Calculated properties

[transition-state theory on r²SCAN+rVV10] clean Si0.5Ge0.5(001)-2×1, strained to the lattice of Si (−2.0%), reaction SiH3CH3(g) → SiH2CH3* + H* (dissociative adsorption) at the two atoms of one dimer (bare Ge and bare Ge), 2.36 nm² cell (remark: this method missed its lab check on barriers; one random arrangement of the alloy): log10 of the gas-surface reaction rate in s⁻¹ per free site at a reactant gas pressure of 1 Torr and 400 °C = 1.1, log10 of the gas-surface reaction rate in s⁻¹ per free site at a reactant gas pressure of 1 Torr and 600 °C = 1.4, log10 of the gas-surface reaction rate in s⁻¹ per free site at a reactant gas pressure of 1 Torr and 800 °C = 1.7, log10 of the gas-surface reaction rate in s⁻¹ per free site at a reactant gas pressure of 1 Torr and 1000 °C = 1.9, log10 of the rate coefficient in s⁻¹ for crossing the barrier out of the adsorbed state at 400 °C = 8.1, log10 of the rate coefficient in s⁻¹ for crossing the barrier out of the adsorbed state at 600 °C = 9.1
[transition-state theory on RPBE//r²SCAN+rVV10] (2×1)-reconstructed Si(100) surface with each dimer atom capped by a single Cl, etch step (*Si)2(*SiCl)SiCl + HF(g) → (*Si)2SiClF + *SiHCl (HF breaking the Si-Si dimer bond), simulation cell of 1.18 nm² (remark: r2SCAN+rVV10 missed its lab check on barriers): log₁₀[r(1 Torr, 25 °C)/s⁻¹] for reaction from the gas phase (r per free site) = -30.9, log₁₀[r(1 Torr, 250 °C)/s⁻¹] for reaction from the gas phase (r per free site) = -16.2, log₁₀[r(1 Torr, 600 °C)/s⁻¹] for reaction from the gas phase (r per free site) = -8.4
[transition-state theory on HSE06-D3(BJ)//r²SCAN+rVV10] a-SiO₂ with a free-OH surface coverage of 1.4 groups/nm², etch step (*O)2SiF2 + HF(g) → (*O)SiF3 + *OH (HF breaking the Si-O back bond; once the site has reacted with 1 HF), cleavage of the 1.60 Å bond of the Si initially coordinated by F at 1.58 and 1.58 Å and O at 1.59 and 1.60 Å, cell area 1.45 nm² (remark: r2SCAN+rVV10 missed its lab check on barriers; one patch of a glass that a learned potential made; one site of one small amorphous model; the surface is metastable, as it has a lower form): log₁₀[r(1 Torr, 25 °C)/s⁻¹] for reaction from the gas phase (r per free site) = -7.0, log₁₀[r(1 Torr, 250 °C)/s⁻¹] for reaction from the gas phase (r per free site) = -3.0, log₁₀[r(1 Torr, 600 °C)/s⁻¹] for reaction from the gas phase (r per free site) = -0.8, common logarithm of the rate coefficient in s⁻¹ for crossing the barrier from the adsorbed state at 25 °C = -3.3, common logarithm of the rate coefficient in s⁻¹ for crossing the barrier from the adsorbed state at 250 °C = 3.3, common logarithm of the rate coefficient in s⁻¹ for crossing the barrier from the adsorbed state at 600 °C = 6.8
[transition-state theory on ωB97M-V//r²SCAN+rVV10] β-Si₃N₄ (0001) surface with NH₂ and NH densities of 6.0 and 6.0 nm⁻², respectively, reaction N-SiH(NMe2)2* + NH3 → N-SiH(NH2)(NMe2)* + HNMe2 (co-reactant's ligand exchange; following N-H* + SiH(NMe2)3 → N-SiH(NMe2)2* + HNMe2; the grafted Si is bonded to one NH of the surface), A = 1.50 nm² per surface cell (remark: r2SCAN+rVV10 missed its lab check on barriers): log10 of the gas-surface reaction rate in s⁻¹ per free site at a reactant gas pressure of 1 Torr and 100 °C = -17.8, log10 of the gas-surface reaction rate in s⁻¹ per free site at a reactant gas pressure of 1 Torr and 200 °C = -13.8, log10 of the gas-surface reaction rate in s⁻¹ per free site at a reactant gas pressure of 1 Torr and 300 °C = -11.1, log10 of the gas-surface reaction rate in s⁻¹ per free site at a reactant gas pressure of 1 Torr and 400 °C = -9.2, log10 of the rate coefficient in s⁻¹ for crossing the barrier out of the adsorbed state at 100 °C = -12.2, log10 of the rate coefficient in s⁻¹ for crossing the barrier out of the adsorbed state at 200 °C = -7.3
[transition-state theory on HSE06-D3(BJ)//r²SCAN+rVV10 with a ωB97M-V cluster correction] otherwise H-covered Ge(001) with a (2×1) reconstruction, reaction Ge2H6(g) → GeH3* + GeH3* (dissociative adsorption) at the two atoms of one dimer (bare Ge and bare Ge), A = 2.56 nm² per surface cell (remark: r2SCAN+rVV10 missed its lab check on barriers): log10 of the gas-surface reaction rate in s⁻¹ per free site at a reactant gas pressure of 1 Torr and 300 °C = -2.8, log10 of the gas-surface reaction rate in s⁻¹ per free site at a reactant gas pressure of 1 Torr and 400 °C = -2.2, log10 of the gas-surface reaction rate in s⁻¹ per free site at a reactant gas pressure of 1 Torr and 500 °C = -1.6, log10 of the rate coefficient in s⁻¹ for crossing the barrier out of the adsorbed state at 300 °C = 2.8, log10 of the rate coefficient in s⁻¹ for crossing the barrier out of the adsorbed state at 400 °C = 4.3, log10 of the rate coefficient in s⁻¹ for crossing the barrier out of the adsorbed state at 500 °C = 5.3